First-principles data

* hexagonal Zn2Ca (P63/mmc): r2SCAN minimum site-exchange energy of two unlike atoms 1.81 eV
* tetragonal GaHg2CuSe4 (I-42m): r2SCAN minimum site-exchange energy of two unlike atoms 0.06 eV
* monoclinic Ni6CoZr2 (C2/m): r2SCAN minimum site-exchange energy of two unlike atoms -0.13 eV
* monoclinic V2CuTe4 (Pm): r²SCAN+rVV10 (remark: another defect is cheaper) minimum site-exchange energy of two unlike atoms 1.58 eV
* wurtz-stannite SnCdLi2S4: HSE06 minimum site-exchange energy of two unlike atoms 0.29 eV
* HgInSbTe (R3m), elements: metals: r²SCAN+rVV10 minimum site-exchange energy of two unlike atoms 0.15 eV
* Ti4VGe3 (P-31m), elements: metals: r2SCAN minimum site-exchange energy of two unlike atoms 0.15 eV
* X1-lanthanum oxyorthosilicate: r2SCAN minimum site-exchange energy of two unlike atoms 4.80 eV
* orthorhombic CuSc3N (Imma): r2SCAN (remark: another defect is cheaper) minimum site-exchange energy of two unlike atoms 4.95 eV
* tetragonal SnCdCuAgSe4 (I-4), elements: metals: HSE06 minimum site-exchange energy of two unlike atoms 0.16 eV
* rhombohedral AlZnPS (R3m): r2SCAN minimum site-exchange energy of two unlike atoms 0.54 eV
* tetragonal SnZnTl2Te4 (I-42m): r²SCAN+rVV10 minimum site-exchange energy of two unlike atoms 0.38 eV
* orthorhombic In2MgAg2S5 (C2221), elements: metals: r2SCAN minimum site-exchange energy of two unlike atoms 0.35 eV
* Bi3TeSe3 (P21/m): r²SCAN+rVV10 minimum site-exchange energy of two unlike atoms 0.99 eV
* orthorhombic ScSbTe3 (Pnma): r²SCAN+rVV10 minimum site-exchange energy of two unlike atoms 0.79 eV
* cubic AuHf3N (Pm-3m): r2SCAN minimum site-exchange energy of two unlike atoms 2.90 eV
* rhombohedral Be4LiP3 (R-3m): r2SCAN minimum site-exchange energy of two unlike atoms 0.39 eV
* orthorhombic AuSc2 (Pnma): r2SCAN minimum site-exchange energy of two unlike atoms 2.59 eV
* tetragonal SnRb2Te5 (I4/mcm): r²SCAN+rVV10 minimum site-exchange energy of two unlike atoms 1.45 eV
* orthorhombic SnCaBa (Pnma), elements: metals: r2SCAN minimum site-exchange energy of two unlike atoms 0.69 eV
* monoclinic InCd2AgS4 (Cm): r2SCAN minimum site-exchange energy of two unlike atoms 0.05 eV
* Cu4HfTe4 (I-42m): r²SCAN+rVV10 (remark: another defect is cheaper) minimum site-exchange energy of two unlike atoms 2.36 eV
* cubic RhTi7 (Im-3m), elements: metals: r2SCAN minimum site-exchange energy of two unlike atoms -1.00 eV
* tetragonal ordered CuIn0.5Ga0.5Te2 (I-4): r2SCAN minimum site-exchange energy of two unlike atoms 0.01 eV
* tetragonal ordered Ga0.5Al0.5Sb (I-42d), elements: metals: r2SCAN minimum site-exchange energy of two unlike atoms -0.01 eV
* hexagonal Ni6TaZr (P-6m2): r2SCAN minimum site-exchange energy of two unlike atoms -0.06 eV
* monoclinic ordered CdTe0.5S0.5 (Cm), elements: metals: r²SCAN+rVV10 minimum site-exchange energy of two unlike atoms 3.48 eV
* orthorhombic Ir3Mg (Imm2): r2SCAN minimum site-exchange energy of two unlike atoms 1.70 eV
* CuMgInTe3 (Cm): r²SCAN+rVV10 minimum site-exchange energy of two unlike atoms 0.11 eV
* tetragonal CdBeSi2P4 (I-4), elements: metals: r²SCAN+rVV10 minimum site-exchange energy of two unlike atoms -0.13 eV
* tetragonal dicopper antimonide (P4/nmm), elements: metals: PBEsol (remark: another defect is cheaper) minimum site-exchange energy of two unlike atoms 1.30 eV
* orthorhombic Ni9La2Sb (Cmmm): r2SCAN minimum site-exchange energy of two unlike atoms 0.12 eV